r²SCAN gives the (101) face of CsNiAs (cesium nickel arsenide) in Pnma a work function of 1.77 eV.
r2SCAN+rVV10 predicts that CO5Tl2 (001) in Cmcm has a work function of 6.43 eV.
PBE gives the (110) surface of L12 LaSn3 in Pm-3m a work function of 3.78 eV.
r²SCAN gives the (001) surface of Zr2Ga3Sn in Pmma a work function of 3.98 eV.
r2SCAN+rVV10 gives Ba3Po2ScSe3 (21-30) in P63/mcm a work function of 2.15 eV.
PBE predicts that the (103) surface of Ti2Ir in I4/mmm has a work function of 4.41 eV.
r²SCAN predicts that tetragonal pentatungsten trisilicide (112) has a work function of 4.40 eV.
r²SCAN gives the (211) surface of BaPdTl in C2/m a work function of 2.87 eV.
r2SCAN+rVV10 gives GeSeTh (001) in I4/mmm a work function of 4.47 eV.
r²SCAN predicts that the (131) face of Ca2Si3 (calcium silicide) in Cmcm has a work function of 3.67 eV.
r²SCAN gives the (0001) face of Sr4Pd9Ag4H2 (strontium palladium silver hydride) in R-3m a work function of 2.00 eV.
r²SCAN gives the (011) face of AcInSi (actinium indium silicide) in Imma a work function of 2.45 eV.
r²SCAN predicts that the (201) face of PdPtGe (palladium platinum germanide) in Pnma has a work function of 4.81 eV.
r²SCAN predicts that the (100) face of Hf3P2 (hafnium phosphide) in Pnma has a work function of 3.97 eV.
PBE predicts that the (001) face of KAlSi (potassium aluminum silicide) in P4/nmm has a work function of 1.60 eV.
PBE gives the (100) surface of ZrOs in Pm-3m a work function of 3.55 eV.
PBE gives the (001) surface of LiMgHf2Sb2 in P-4m2 (another cut) a work function of 3.28 eV.
r2SCAN+rVV10 gives the (100) surface of Pa3Al in I4/mmm a work function of 3.62 eV.
PBE predicts that the (101) surface of KNi2S2 in I4/mmm has a work function of 4.22 eV.
PBE gives CsCl-type RuZr (100) a work function of 3.50 eV.
r2SCAN+rVV10 predicts that the (10-14) face of Ra-Au-Bi compound RaAuBi in P63/mmc has a work function of 3.39 eV.
r2SCAN+rVV10 predicts that the (010) face of CuFe2S6 (copper iron sulfide) in Pmn21 (no spin) has a work function of 5.23 eV.
PBE gives the (001) face of SrRu2Ge2 (strontium ruthenium germanide) in I4/mmm a work function of 2.01 eV.
PBE gives the (101) surface of La3Si in I4/mmm a work function of 2.66 eV.